DFT results

A pair made of a vanadium-for-silicon substitution and a carbon self-interstitial in 4H-SiC (ground-state configuration in each charge state) was studied in r²SCAN (remark: the spin is unsure; not checked against measurements), where its (+1/0) defect level above the top of the valence band equals 0.91 eV, its pressure coefficient of the (+1/0) transition level relative to the valence band maximum equals 7 meV/GPa and its d[E_C − ε(+1/0)]/dP equals -5 meV/GPa. A Ga atom (bonded to 4 O; 3.42 Å from the defect) at an O vacancy holding two H (charge +2; as one H on metal and a hydroxyl; the missing O was bonded to 2 In and 2 Ga; nearest metals Ga at 1.8 Å, In at 2.4 Å, Ga at 2.4 Å, In at 2.4 Å and Ga at 3.4 Å) in a-InGaO (In:Ga = 3:1) was studied in HSE06 on r²SCAN geometries (remark: such values missed their lab check; a learned potential made the glass), where its quadrupole interaction constant C_Q of the ⁷¹Ga nucleus equals -10.7 MHz. An O atom (neighbours Zn at 1.97 Å (which has 4 O), Zn at 2.07 Å (5 O), In at 2.08 Å (5 O), In at 2.29 Å (5 O); 2.93 Å from the defect) at an O vacancy (charge 0; the missing O was bonded to 1 In and 3 Zn; nearest metals Zn at 1.7 Å, Zn at 1.8 Å, In at 2.2 Å, Zn at 2.7 Å and In at 3.0 Å) in a-InZnO (In:Zn = 1:2) was studied in r²SCAN with a full core hole (remark: such values missed their lab check; a learned potential made the glass; it may ionize in a larger cell; includes a lasting rearrangement of the glass), where its O K-edge XAS onset shift vs. the same atom in the defect-free structure equals -0.19 eV and its E_centroid(with defect) − E_centroid(without defect) for the same atom's O K-edge absorption equals 0.14 eV. Within r²SCAN, the (Be_Ga + Be_i) complex in GaN (charge +1, Cs symmetry, local vibrational mode: the 6th highest of 10, in a phonon gap) (remark: its lab check passed, but had no case like this) is found to have a harmonic ¹⁴N → ¹⁵N isotope shift for an N atom 1.79 Å from the defect Be atom of -8.7 1/cm. an N vacancy near the interface of SiO2 on the polar faces of Al0.25Ga0.75N (0.7 Å into the Al0.25Ga0.75N from interface 2, the N face, (000-1), of Al0.25Ga0.75N against SiO2, total charge +2, reaction: H in the N vacancy → the vacancy + H on a nearby anion) was studied in HISS + transition-state theory with a kT/h prefactor (remark: one path at one site in one model; may include a change elsewhere in the stack; the products have a lower arrangement; not checked against measurements), where its zero-point-corrected log10 of the reverse reaction rate in s⁻¹ at 125 °C equals -6.4 and its zero-point-corrected log10 of the reverse reaction rate in s⁻¹ at 400 °C equals 1.7. Within r²SCAN, a Zn atom (bonded to 4 O; 2.91 Å from the defect) at an O vacancy holding one H (charge +1; as H on metal; the missing O was bonded to 1 Ga and 2 Zn; nearest metals Zn at 1.8 Å, Ga at 1.8 Å, Ga at 2.8 Å, Zn at 2.9 Å and Zn at 3.4 Å) in amorphous indium gallium zinc oxide with an atomic ratio of In:Ga:Zn = 1:3:6 (remark: such values missed their lab check; a learned potential made the glass) is found to have a zinc-67 quadrupolar coupling C_Q of -19.6 MHz and an asymmetry η_Q of the quadrupole coupling tensor of 0.70. Within PBE0-D3(BJ)/SMD//B3LYP-D4 with no outer waters, the aqueous conversion of [VO(HPO4)(H2O)4] (distorted octahedral, doublet, ligand bound by 1 phosphoryl O, protonated at phosphoryl O) to [VO(HPO4)(H2O)2] (square pyramidal, doublet, ligand bound by 2 phosphoryl O, protonated at phosphoryl O) (balanced by liquid water; ligand, in any protonation state: phosphate) (remark: not checked against measurements) is found to have a change in standard Gibbs free energy at 25 °C of -10.2 kJ/mol. the reactant complex of the gas-phase oxidative addition Cu(hfac) + N2H4 → Cu(hfac)(NH2)2 (singlet; hfac: hexafluoroacetylacetonate) was studied in ωB97X-D3(BJ), where its entropy with respect to the infinitely separated reactants (298 K, 1 bar) equals -155.4 J/(mol K) and its total Hirshfeld charge of the reactant 1 fragment equals -0.18 e. Within optB88-vdW on rev-vdW-DF2 geometries, an ordered monolayer of C6H6O (R-OH → RO* + H*, R = phenyl, H* on a surface anion) on unpassivated (010) face of β-Ga2O3 (molecular coverage 2.91 nm⁻², 2 per periodic cell) (remark: not checked against measurements; the uncoated surface has a lower, rebuilt form) is found to have a grafting energy per molecule from the vapour onto the ungrafted surface (favourable when negative) of -2.43 eV. The nearest metal to an H on metal at an O vacancy holding two H (charge +2) in a-GaZnO (Ga:Zn = 1:1) was studied in HSE06 ΔSCF on r²SCAN geometries (remark: not checked against measurements; a learned potential made the glass; some sites include a lasting rearrangement of the glass), where its Ga 2p binding energy shift scatter (1σ, 7 sites where the selected atom is Ga) equals 0.21 eV. The band of the Hf-S stretch of SH bonded to Hf (mixed with the torsion of SH bonded to Hf; one mode per cell) at the reacting site after the step O-HfI3* + H2S → O-HfI2(SH)* + HI (earlier: HfI4 binds at O-H and loses I as HI) on SiO2(101) (α-cristobalite, 4.9 single silanols/nm²) (cell area 1.6 nm²) was studied in r²SCAN+rVV10 (remark: not checked against measurements; the product may have lower forms; less sure, as it couples to atoms that were held), where its absolute IR intensity A per cell (E-field perpendicular to the surface) equals 0.3 km/mol. RhCl(PF3)2(ads) → Rh(PF3)2(ads) + Cl(ads) on Rh(211) at a Si precoverage of 4.5 nm⁻² (surface cell area 1.78 nm²) was studied in optB88-vdW//rev-vdW-DF2 (remark: the same calculation in rev-vdW-DF2 missed its lab check on clean surfaces' barriers; a bond is so stretched that an adsorbate may be little more than its pieces; it may split as it lands; the barrier may be far too high, as the path may not begin at the reactant's lowest pose; the barrier may be far too high, as the top wasn't joined to the reactant; no saddle, as the path falls straight to the products), where its top of the proposed energy profile, referenced to the adsorbed reactant equals 0.28 eV.